Calculations on CdLaYAl in F-43m (on the lattice of MgLaYAl) with PBEsol yield a lowest optical phonon at the zone centre (negative if imaginary) of 99.60 cm⁻¹.

Calculations on SbI3Br2Cl6 in P-1 (at 3 GPa) with rVV10 yield a lowest optical phonon at the zone centre (negative if imaginary) of 51.09 cm⁻¹.

With LDA, we obtain for Rb2Ga2SiGe in P-6m2 (+1% biaxial strain in the (0001) plane) a lowest optical phonon at the zone centre (negative if imaginary) of 44.23 cm⁻¹.

Calculations on Sc2WN4 in Fddd with r2SCAN+D3(BJ) yield a lowest optical phonon at the zone centre (negative if imaginary) of 71.79 cm⁻¹.